[Co(C2H6O7P2)(H2O)4]⁺ dissolved in water, octahedral, singlet, ligand bound by 2 phosphoryl O, protonated at alcohol O and phosphoryl O ×2; ligand, in any protonation state: 1-hydroxyethane-1,1-diphosphonate
functional: B3LYP-D4/C-PCM with 12 explicit outer waters
average Co–O bond distance for coordinated phosphoryl groups: 1.896 Å
average Co–OH₂ bond length: 1.925 Å
hydrogen-bond number N_HB (donor: solute, acceptor: outer waters): 7
number of hydrogen bonds accepted from outer-sphere water molecules: 4